DFT results

At the transition-state theory on r2SCAN+rVV10 level, the reaction pyridine → C5H4N* + H* (by C-H scission) on pristine Mo(110) (10 Pa gas pressure, 1.12 nm² cell) (remark: this method missed its lab check on sticking probabilities) shows an Arrhenius activation energy of the reaction from the adsorbed state at 250 °C of 0.71 eV, a log10 of the frequency factor for reaction of the adsorbed molecule in s⁻¹ at 250 °C of 13.4, a lg(k/s⁻¹) for the reaction starting from the adsorbed state, 250 °C of 6.6, a log10 of the back-reaction rate constant in s⁻¹ at 250 °C of 4.5 and a log10 γ (γ = reaction probability per collision) at 250 °C of 0.0.

At the detailed balance with unit sticking on rev-vdW-DF2 level, Al(MeCp)I2 adsorbed on Al/Sc-terminated Al3Sc(111) (remark: this method missed its lab check on binding energies) shows a common logarithm of the desorption rate coefficient k<sub>des</sub> in s⁻¹ at 200 °C of -8.4, a common logarithm of the desorption rate coefficient k<sub>des</sub> in s⁻¹ at 300 °C of -3.9 and a common logarithm of the desorption rate coefficient k<sub>des</sub> in s⁻¹ at 400 °C of -0.8.